At the r2SCAN on HSE06 geometries level, the N_i–B_Ga complex in GaN (charge +1, spin 1, about Cs symmetry, nucleus: N with 1 N at 1.27 Å and 2 Ga at 1.96 Å, part of the defect, 1.27 Å from the atom with the most spin) (remark: in a test radical the isotropic part was over 25% off the all-electron value) shows an a_iso(¹⁴N) of 22.2 MHz and an axial part b of the ¹⁴N hyperfine interaction (A∥ = a_iso + 2b) of 12.4 MHz.
According to DD-PBE0 on HSE06 geometries, Al_N in AlN (charge +3, spin 1/2, about C1 symmetry, nucleus: N with 4 Al at 1.81 to 1.89 Å, 3.07 Å from the atom with the most spin) (remark: this charge is never the stable one) has an a_iso(¹⁴N) of 16.3 MHz, an axial part b of the ¹⁴N hyperfine interaction (A∥ = a_iso + 2b) of 3.14 MHz, a ¹⁴N quadrupole coupling constant e²qQ/h of 0.52 MHz and a ∫(ρ↑ − ρ↓) dV over the atom's Voronoi cell of 0.065 electrons.
At the DD-PBE0 on HSE06 geometries level, Mn on Si's site in β-Si3N4 (P63/m) (charge -1, spin 2, about Cs symmetry, nucleus: N with 2 Si at 1.69 to 1.70 Å and 1 Mn at 1.85 Å, 1.85 Å from the atom with the most spin) shows an a_iso(¹⁴N) of -4.50 MHz, an axial part b of the ¹⁴N hyperfine interaction (A∥ = a_iso + 2b) of -1.06 MHz, a ¹⁴N quadrupole coupling constant e²qQ/h of -2.34 MHz and a ∫(ρ↑ − ρ↓) dV over the atom's Voronoi cell of -0.015 electrons.
At the DD-PBE0 on HSE06 geometries level, the V_N–C_N complex in sinoite (Si2N2O) (charge -1, spin 1/2, about C1 symmetry, nucleus: N with 3 Si at 1.70 to 1.75 Å, 1.75 Å from the atom with the most spin) shows an a_iso(¹⁴N) of 26.3 MHz, an axial part b of the ¹⁴N hyperfine interaction (A∥ = a_iso + 2b) of 2.34 MHz, a ¹⁴N quadrupole coupling constant e²qQ/h of -2.25 MHz and a ∫(ρ↑ − ρ↓) dV over the atom's Voronoi cell of 0.051 electrons.